Calculated properties

thermal ALD of RuAl on Al/Ru-terminated RuAl(110) from Ru(C6H6)(chd), then AlH3(N(CH3)3), doses: 10 Pa for 2 s then 100 Pa for 10 s, with 5 s purges, chd: 1,3-cyclohexadiene
functional: a mean-field microkinetic model on RPBE//rev-vdW-DF2 (worse than guessing on published processes)
remark: this model missed its lab check; the model has no sink for the precursor's carbon, so any that stays limits growth; the cycles deposit an excess of the co-reactant's metal, with solid C favoured; the co-reactant alone keeps depositing its own metal
net areal density of Al atoms added per cycle at 300 °C: 1.2e+07 atoms/nm²
net areal density of Ru atoms added per cycle at 300 °C: 0.00 atoms/nm²
net areal density of Al atoms added per cycle at 400 °C: 1.1e+07 atoms/nm²
net areal density of Ru atoms added per cycle at 400 °C: 0.00 atoms/nm²

thermal atomic layer deposition of CoAl on Al/Co-terminated CoAl(110) using Co(Me-amd)2 followed by AlI3 and then H2, doses: 10 Pa for 2 s then 100 Pa for 10 s then 100 Pa for 10 s, with 5 s purges, Me-amd: N,N'-dimethylacetamidinate
functional: a mean-field microkinetic model on RPBE//rev-vdW-DF2 (worse than guessing on published processes)
remark: this model missed its lab check; the model has no sink for the precursor's carbon, so any that stays limits growth; no growth of CoAl; that may be false, as this functional puts deposition too far uphill; not yet steady
net areal density of Al atoms added per cycle at 200 °C: 0.00 atoms/nm²
net areal density of Co atoms added per cycle at 200 °C: 0.0062 atoms/nm²

thermal ALD of Ni2Al3 on Al-terminated Ni2Al3(10-11) from Ni(iPr-amd)2, then Al(N(CH3)2)3, then H2, doses: 10 Pa for 2 s then 100 Pa for 10 s then 100 Pa for 10 s, with 5 s purges, iPr-amd: N,N'-diisopropylacetamidinate
functional: a mean-field microkinetic model on optB88-vdW//rev-vdW-DF2 (worse than guessing on published processes)
remark: this model missed its lab check; the precursor already loosens a ligand as it lands; the model has no sink for the precursor's carbon, so any that stays limits growth; saturation is unsure, as dense layers rebuild the surface; self-limited growth, off the film's composition, with solid AlN favoured
net areal density of Al atoms added per cycle at 400 °C: 0.00 atoms/nm²
net areal density of Ni atoms added per cycle at 400 °C: 0.54 atoms/nm²

thermal ALD of CuAl on Al/Cu-terminated η2-CuAl(001) (axes b < c < a) from Cu(hfac)(vtms), then AlH(CH3)2, doses: 10 Pa for 2 s then 100 Pa for 10 s, with 5 s purges, hfac: hexafluoroacetylacetonate, vtms: vinyltrimethylsilane, SiC5H12
functional: a mean-field microkinetic model on RPBE//rev-vdW-DF2 (worse than guessing on published processes)
remark: this model missed its lab check; the precursor already loosens a ligand as it lands; the model has no sink for the precursor's carbon, so any that stays limits growth; some by-products' volatility is assumed; saturation is unsure, as dense layers rebuild the surface; the cycles deposit an excess of the co-reactant's metal, off the film's composition, with solid Al2O3 favoured; the co-reactant alone keeps depositing its own metal
net areal density of Al atoms added per cycle at 400 °C: 200000 atoms/nm²
net areal density of Cu atoms added per cycle at 400 °C: 0.17 atoms/nm²

thermal ALD of ZrAl3 on Al-terminated D023-ZrAl3(110) from ZrCl4, then Al(CH3CH(CH2)CH3)3, doses: 10 Pa for 2 s then 100 Pa for 10 s, with 5 s purges
functional: a mean-field microkinetic model on RPBE//rev-vdW-DF2 (worse than guessing on published processes)
remark: this model missed its lab check; growth; the co-reactant alone keeps depositing its own metal
net areal density of Al atoms added per cycle at 200 °C: 1.4 atoms/nm²
net areal density of Zr atoms added per cycle at 200 °C: 0.28 atoms/nm²

thermal ALD of NiAl on Al-terminated NiAl(100) from Ni(EtCp)2, then AlH3(N(CH3)3), doses: 10 Pa for 2 s then 100 Pa for 10 s, with 5 s purges
functional: a mean-field microkinetic model on rev-vdW-DF2 (worse than guessing on published processes)
remark: this model missed its lab check; the model has no sink for the precursor's carbon, so any that stays limits growth; by-products leave only because the model's crowding weakens their binding; the cycles deposit an excess of the co-reactant's metal, off the film's composition
net areal density of Al atoms added per cycle at 300 °C: 1.1e+07 atoms/nm²
net areal density of Ni atoms added per cycle at 300 °C: 0.31 atoms/nm²

thermal ALD of CuAl2 on Al/Cu-terminated θ-CuAl2(101) from Cu(hfac)2, then AlH3(N(CH3)3), doses: 10 Pa for 2 s then 100 Pa for 10 s, with 5 s purges, hfac: hexafluoroacetylacetonate
functional: a mean-field microkinetic model on RPBE//rev-vdW-DF2 (worse than guessing on published processes)
remark: this model missed its lab check; the precursor already loosens a ligand as it lands; the model has no sink for the precursor's carbon, so any that stays limits growth; saturation is unsure, as dense layers rebuild the surface; the cycles deposit an excess of the co-reactant's metal, with solid Al2O3 favoured; the co-reactant alone keeps depositing its own metal
net areal density of Al atoms added per cycle at 100 °C: 76 atoms/nm²
net areal density of Cu atoms added per cycle at 100 °C: 0.00 atoms/nm²
net areal density of Al atoms added per cycle at 400 °C: 1600 atoms/nm²
net areal density of Cu atoms added per cycle at 400 °C: 0.00 atoms/nm²